Li4H16AsP3C4O12 (P1) by MACE-MPA-0+D3(BJ) (machine-learned potential) (remark: doubtful: the cell isn't fully relaxed) => energy of formation -1.33 eV/atom
corundum-type Ti2O3 by HSE06 (remark: doubtful: it includes the strain energy of another functional's geometry) => energy of formation -3.05 eV/atom; vs lab value: formation enthalpy = -1520.9 kJ/mol (β, 298 K)
Rh2PdSi2 (P4/mbm) by PBEsol => energy of formation -0.79 eV/atom
Cd2SeTe (Pmn2_1) by PET-MAD-S 1.6 (machine-learned potential) => energy of formation -0.66 eV/atom
La2Pd5PtGa (Cm) by rMS-RPBEl (remark: doubtful: it includes the strain energy of another functional's geometry) => energy of formation -0.85 eV/atom
FeNiRh4S8 (F-43m) by OFR2 (remark: doubtful: it includes the strain energy of another functional's geometry) => energy of formation -0.57 eV/atom
Ba2CuO3 (Immm) by LDA (remark: doubtful: it includes the strain energy of another functional's geometry) => energy of formation -2.33 eV/atom
NiPt7Al4 (Pm) by TM (remark: doubtful: it includes the strain energy of another functional's geometry) => energy of formation -0.79 eV/atom
Ti2Co3NiSiGe3 (P1) by r2SCAN+rVV10 => energy of formation -0.34 eV/atom
Sr3Al2Ge2 (Immm) by HSE06 (remark: doubtful: it includes the strain energy of another functional's geometry) => energy of formation -0.55 eV/atom
CoPtNiAl (R3m) by HSE06 (remark: doubtful: it includes the strain energy of another functional's geometry) => energy of formation -0.30 eV/atom
Bi3SbGa2Te9 (Cm) by r²SCAN (remark: doubtful: it includes the strain energy of another functional's geometry) => energy of formation -0.21 eV/atom
Rh8In (I4/mmm) by HSE06 (remark: doubtful: it includes the strain energy of another functional's geometry) => energy of formation -0.07 eV/atom
Mn3Sn (P63/mmc) by r²SCAN (remark: doubtful: it includes the strain energy of another functional's geometry) => energy of formation 0.25 eV/atom
NaLiRa2Ag2As4 (C222) by r²SCAN => energy of formation -0.72 eV/atom
LaScMn6Rh6P8 (P-6m2) by r²SCAN (remark: doubtful: it includes the strain energy of another functional's geometry) => energy of formation -0.77 eV/atom
Ti5WRu6 (Immm) by r2SCAN+rVV10+SOC (remark: doubtful: it includes the strain energy of another functional's geometry) => energy of formation -0.66 eV/atom
Cu4ZnCdPb2Te8 (Amm2) by PET-OMat-S (machine-learned potential) => energy of formation -0.19 eV/atom
Nb2MoCo (Fm-3m) by HSE06 (remark: doubtful: it includes the strain energy of another functional's geometry) => energy of formation -0.12 eV/atom
PbTe2 (Pnnm) by PBEsol => energy of formation -0.11 eV/atom
Ni6SbTe2 (I4mm) by HSE06 (remark: doubtful: it includes the strain energy of another functional's geometry) => energy of formation -0.22 eV/atom
SrScP (P4/nmm) by r²SCAN => energy of formation -1.06 eV/atom
Sc4HfPd5 (P4/mmm) by PET-OMat-S (machine-learned potential) => energy of formation -0.84 eV/atom
Pb2SeTe (I4_1/amd) by LAK => energy of formation -0.59 eV/atom